Task: estimate the DFT-r2SCAN result for interstitial C in RhSi (Pnma) (under 1 bar each of CH4 and H2, if no compound forms) (remark: not checked against measurements).
Answer: log10 of the solubility in C atoms per host atom (100 °C) -51.4, log10 of the solubility in C atoms per host atom (400 °C) -26.2 and log10 of the solubility in C atoms per host atom (800 °C) -14.2